DFT results

[MACE-MPA-0 (machine-learned potential)] trigonal iridium cobalt lead oxide IrCoPbO6 in P-31m, trigonal: shear sound speed (polycrystalline) = 1.985 km s⁻¹, Debye temperature from elastic constants = 284.6 K
[MS2] Pt2HfGe2 in I4/mmm: average DOS within approximately ±0.2 eV of the Fermi level = 0.443 states/eV per atom
[DFT-PBEsol] trigonal cesium scandium manganese iodide CsScMnI6 in P312, trigonal, (0001) biaxial strain, ε = +1.5%: magnetic moment per atom = 0.56 μB/atom
[r2SCAN+SOC] monoclinic lutetium bromide Lu2Br5 in P2_1/m, monoclinic, ε = +3% along [010], all other strain components zero (remark: doubtful: the average over energy may be far from the value at the Fermi level itself, and can even change the other way): average DOS within approximately ±0.4 eV of the Fermi level = 0.370 states/eV per atom
[DFT-HSE06] monoclinic magnesium mercury sulfide MgHg2S3 in Cm, monoclinic, Cm ordering: ρ_calc = 5.806 g cm⁻³, average nearest-neighbor distance = 2.500 angstrom, cell parameter a = 7.158 angstrom, length of lattice vector b = 12.40 angstrom, lattice parameter c = 7.135 angstrom, ∠(a, c) of the conventional cell = 109.5 °
[DFT-r2SCAN] monoclinic MnCu2SiS3Se in Cm, monoclinic: avg. NN distance at the Mn site (4 neighbors) = 2.459 angstrom
[SevenNet-0 (machine-learned potential)] tetragonal intermetallic Ca5Au4Mg in P4/mmm, tetragonal, -2.4% strain applied along the [001] axis: energy relative to the unstrained structure = 1.180 meV per atom, uniaxial stress (tension positive) = -0.622 GPa
[r2SCAN+D3(BJ)] orthorhombic Ga2O2ClBr in Pmm2, orthorhombic (remark: doubtful): hole effective mass mh* harmonically averaged over directions = 1.307 m0
[optPBE-vdW] rhombohedral copper silver iridium bromide CuAgIrBr6 in R3, rhombohedral, (0001) biaxial strain, ε = -1.2%: average DOS within approximately ±0.2 eV of the Fermi level = 0.883 states/eV per atom
[PET-OMAD-S (machine-learned potential)] cubic nickel platinum silicide NiPt3Si8 in Pm-3m, cubic, under biaxial strain of +2.4% in the (110) plane, other dimensions fixed: energy relative to the unstrained structure = 15.92 meV per atom, ⟨σ∥⟩ (tension positive) = 6.646 GPa
[r2SCAN+rVV10] rhombohedral Bi3SbTe6 in R-3m, rhombohedral, R-3m chemical order, 17% hetero-pairs: heat of formation = -0.23 eV atom⁻¹
[DFT (LDA)] cubic intermetallic CrRh3 in Pm-3m, cubic, +3.6% strain applied along the [111] axis: average DOS within approximately ±0.2 eV of the Fermi level = 1.045 states/eV per atom, mean magnitude of the group velocity on the Fermi surface = 4.493 10⁵ m/s, degree of spin polarisation around EF = 36.16 %, highest spin moment of any atom = 1.923 μB
[DFT-HSE06] Cd2Sn2Se3Te in Amm2 (remark: doubtful: it includes the strain energy of another functional's geometry): heat of formation = -0.33 eV atom⁻¹
[DFT-PBEsol] orthorhombic intermetallic Ti2Sn3 in Fdd2, orthorhombic: average DOS within approximately ±0.2 eV of the Fermi level = 0.809 states/eV per atom
[DFT-HSE06] Mg7MnO8 in P4/mmm: magnetic moment per atom = 0.31 μB/atom
[DFT-HSE06] zinc-blende MgSe in F-43m, -1.5% biaxial strain in the (001) plane: ρ_calc = 3.300 g cm⁻³, average nearest-neighbor distance = 2.566 angstrom, shortest Se nearest-neighbour distance = 2.566 angstrom, maximum distance from Se to its first-shell neighbors = 2.566 angstrom, strain component in the direction normal to (001) = 2.016 % [experiment: unstrained MgSe (cubic): density 4.2 g/cm³]
[DFT-r2SCAN] trigonal tantalum molybdenum nitride Ta3MoN2 in P3m1, trigonal: cell parameter a = 3.069 angstrom, lattice parameter c = 9.628 angstrom, ρ_calc = 14.10 g cm⁻³, average nearest-neighbor distance = 2.156 angstrom
[rVV10] tetragonal intermetallic YPdAl5 in P4/mmm, tetragonal, +0.5% strain applied along the [100] axis: calculated band-gap energy = 0.00 eV
[TPSS] monoclinic Al4Ru6SiGe in C2/m, monoclinic, +1% strain applied along the [100] axis: average DOS within approximately ±0.4 eV of the Fermi level = 0.575 states/eV per atom, energy relative to the unstrained structure = 1.285 meV per atom, uniaxial stress (tension positive) = 3.145 GPa
[PBEsol+DMFT] CrTiTaC3 in Imm2, on the lattice of CrZrTaC3: largest long-lived d-shell local moment in the paramagnetic state = 2.154 μB, highest instantaneous on-site magnetic moment of the d electrons = 2.698 μB
[PET-OMAD-S (machine-learned potential)] Li2MoS4 in Fd-3m: volume = 19.4 A^3/atom
[DFT-HSE06] monoclinic Zn2Sr4N2AsP in Pm, monoclinic: calculated band-gap energy = 1.60 eV
[DFT-PBEsol] orthorhombic intermetallic Sr2Pd2Al in Fdd2, orthorhombic: heat of formation = -0.64 eV atom⁻¹
[r2SCAN+D3(BJ)] trigonal Zr2Sn3SSe9 in P3m1, trigonal, ε = +3% along [11-20], all other strain components zero: energy relative to the unstrained structure = 7.687 meV per atom, uniaxial stress (tension positive) = 3.149 GPa